Computed values

| Crystal | Space group | Theory | Remark | Formation energy per atom [eV/atom] |
|---|---|---|---|---|
| TlBiTe₂ (thallium bismuth telluride) | R3̄m, #166 | revPBE | doubtful: it includes the strain energy of another functional's geometry | -0.30 |